Compound; Symmetry; System; Method; Formation energy [eV per atom]; measured
Sn4As3; R-3m, #166; -; rev-vdW-DF2; -0.1; -
Al4SnSb2Se; I-42m; -; r2SCAN+rVV10; -0.3; -
Bi2NiO6; P-31m, #162; -; r2SCAN+U; -0.9; -
HgBeSi2N4; I-4; -; DFT-r2SCAN; -0.7; -
Ta3Zn2N; P4132, #213; -; DFT-r2SCAN; -0.6; -
zircon-type yttrium chromate(V); -; -; r2SCAN+U; -2.8; -
chalcopyrite silver gallium sulfide; I-42d, #122; -; DFT-HSE06; -0.6; formation enthalpy -302.8 kJ/mol (298 K, EMF)
MnP-type nickel germanide; -; -; r2SCAN+rVV10; -0.3; -
RbBe2(BO3)F2 (RBBF); R32, #155; -; r2SCAN+rVV10; -3.1; -
Nb2C (diniobium carbide); Pnma, #62; -; DFT-r2SCAN; -0.6; Nb2C (phase not stated): formation enthalpy -45.4 kcal/mol (298 K)
Cu2NiSiO5; P1, #1; -; r2SCAN+U; -1.5; -
ScTi2W; P4/mmm, #123; spin polarization neglected; DFT-r2SCAN; 0.1; -
NbReSi; Ima2, #46; -; DFT-r2SCAN; -0.6; -
BaGa2GeS6 (BGGS); P1, #1; -; r2SCANh; -1.1; -
Tb2SbN; P4/nmm, #129; -; r2SCAN+rVV10; -1.7; -
Mn3FeGe2; Ibam, #72; -; r2SCAN+rVV10; -0.2; -